PBE+SOC predicts that Hf2ZrTiO8 (space group C222) has a m_e* of 0.94 m0.
revTPSS predicts that ordered In0.2Ga0.4Al0.4P (space group Imm2, orthorhombic) (-3.6% equibiaxial strain in (010), other strain components zero) has a m_e* of 0.35 m0.
DFT-r2SCAN predicts that GeSi9 (space group Cm) (at 3 GPa) (remark: doubtful) has a m_e* of 0.27 m0.
DFT-PBE gives Mg6SSe4Te (space group P3m1, trigonal) a m_e* of 0.21 m0.
r2SCAN+rVV10 predicts that PbSbS2Br (space group C2/m, monoclinic) (+2% uniaxial deformation along [100]) has a m_e* of 0.36 m0.
DFT-PBE predicts that CsSi (space group I4_1/acd, tetragonal) ((100) biaxial strain, ε = +0.75%) has a m_e* of 0.48 m0.
DFT-PBE predicts that ordered Ba0.5Sr0.5HfO3 (space group P4/mmm, tetragonal) (ε = +2% along [001], all other strain components zero) has a m_e* of 0.47 m0.
DFT-PBE predicts that LaYGa2O6 (space group R32, rhombohedral) has a m_e* of 0.54 m0.